First-principles data

- α-cristobalite SiO2(101) surface with 4.9 single silanol groups/nm², reaction O-H* + Si(OMe)4 + MeNH2 → O-Si(OMe)3* + MeOH + MeNH2 (first ligand exchange), 1.63 nm² cell: HSE06-D3(BJ)//r2SCAN+rVV10 with a ωB97M-V cluster correction (remark: r2SCAN+rVV10 missed its lab check on barriers) activation barrier (from the adsorbed state) 0.47 eV, transition-state energy (relative to the separated reactants) -1.39 eV, reverse barrier (from the adsorbed products) 0.83 eV, overall barrier (largest rise from any state to a later one, desorption included) 1.42 eV
- β-Si3N4(0001) with 6.0 NH2 and 6.0 NH per nm², etch step (*N)2(*NH)SiBr + HF(g) → (*N)2SiBrF···*NH2 (HF adding across the Si-N back bond (to *NH)), 1.50 nm² cell: r2SCAN+rVV10 (remark: this method missed its lab check on barriers; a higher saddle may lie on the way) activation barrier (from the adsorbed state) 1.55 eV
- chlorine-covered (111) surface of silicon, reaction SiH4(g) + Cl* → SiH3* + HCl(g) (exchange with a surface group; the two bonds swap partners) at a surface Si atom, 1.15 nm² cell: RPBE//r2SCAN+rVV10 (remark: not checked against measurements; a lower path may exist) activation barrier (from the adsorbed state) 4.80 eV, transition-state energy (relative to the separated reactants) 4.85 eV, reverse barrier (from the adsorbed products) 4.06 eV, overall barrier (largest rise from any state to a later one, desorption included) 4.85 eV
- otherwise clean Ge(001)-(2×1) surface, reaction In(CH3)2* → InCH3* + CH3* (decomposition of an adsorbed fragment; the group's CH3 moves to a surface Ge atom that is three or more bonds from its site, and its In atom bonds to a surface Ge atom that is two bonds from its site) at the two atoms of one dimer (Ge-In(CH3)2 and Ge-CH3), 2.56 nm² cell: HSE06-D3(BJ)//r2SCAN+rVV10 (remark: r2SCAN+rVV10 missed its lab check on barriers; the reference surface relaxed to a lower form) activation barrier 0.62 eV, reverse barrier 1.27 eV